* AuCu4 [I4/mmm]: r2SCAN density of states within about 0.2 eV of the Fermi level 0.283 states/eV per atom